First-principles data

Formula	Symmetry	Method	Remark	Ratio of bulk to shear moduli (K/G)	P-wave velocity VP [km s⁻¹]	Transverse acoustic velocity [km s⁻¹]	Average acoustic velocity [km s⁻¹]	Debye temp. [K]	Lower limit of lattice thermal conductivity [W m⁻¹ K⁻¹]
Na8TiAs4	#227	r²SCAN	-	1.77	4.19	2.38	2.65	270	0.59
Y6AgIn5	Cmmm	r²SCAN	metallic, and in good metals electrons carry most of the heat	2.34	3.96	2.06	2.31	232	0.51
La2FeSn4	#38	r²SCAN	metallic, and in good metals electrons carry most of the heat	1.69	3.87	2.22	2.47	245	0.51
alpha-FeC2O4·2H2O	-	r2SCAN+U+rVV10	-	2.09	4.71	2.54	2.84	405	1.2
NbRh4Ga5	P4/mmm	r²SCAN	metallic, and in good metals electrons carry most of the heat	2.50	5.49	2.80	3.14	387	1.1
Sr3CaPtO6	#167	r²SCAN	-	1.79	5.60	3.17	3.52	432	1.1
Bi3SbTe6	P21/m	r2SCAN+rVV10	-	3.17	2.29	1.08	1.22	110	0.23
Ti3VMo	P21/m	r²SCAN	metallic, and in good metals electrons carry most of the heat	2.44	5.75	2.96	3.32	390	1.0
BaNbO3	#194	r²SCAN	-	2.10	5.83	3.15	3.51	429	1.1
La2Au3Sn	#25	r²SCAN	metallic, and in good metals electrons carry most of the heat	2.79	3.26	1.61	1.81	183	0.42
Ti2Co4GaGe	#166	r²SCAN	metallic, and in good metals electrons carry most of the heat	1.97	6.36	3.50	3.90	505	1.4
Y3AsO7	#63	r²SCAN	-	1.78	7.52	4.26	4.74	610	1.7
Zr3Ni4As4	#6	r²SCAN	metallic, and in good metals electrons carry most of the heat	2.13	5.56	2.99	3.33	393	1.0
Ni9Zn2Al	P4/mmm	r²SCAN	metallic, and in good metals electrons carry most of the heat	2.32	5.98	3.13	3.50	469	1.4
BaRh2Bi2	#11	r2SCAN+rVV10	metallic, and in good metals electrons carry most of the heat	3.52	3.41	1.55	1.75	179	0.43
SrIrPdGa2	P4/nmm	r²SCAN	metallic, and in good metals electrons carry most of the heat	2.88	4.01	1.95	2.19	243	0.61
Bi2MgMnO6	#14	r2SCAN+U	-	1.65	5.02	2.90	3.22	423	1.2
Sc4RuCu2Al	#166	r²SCAN	metallic, and in good metals electrons carry most of the heat	2.18	5.64	3.01	3.36	386	0.96
Ca3PtIn3Sn2	#189	r²SCAN	metallic, and in good metals electrons carry most of the heat	1.54	4.06	2.39	2.65	270	0.57
FeCoAl2	#139	r²SCAN	metallic, and in good metals electrons carry most of the heat	1.42	7.20	4.34	4.80	626	1.7
La5Y3O12	#24	r²SCAN	-	2.62	5.82	2.93	3.28	380	0.98
Ta3Mn8In	#156	r²SCAN	metallic, and in good metals electrons carry most of the heat	1.08	4.69	3.02	3.31	406	1.0
YMnCoSi2	#119	r²SCAN	metallic, and in good metals electrons carry most of the heat	1.66	6.42	3.71	4.12	493	1.2
Ba4CaSb3O12	#229	r²SCAN	metallic, and in good metals electrons carry most of the heat	1.60	6.12	3.57	3.96	481	1.2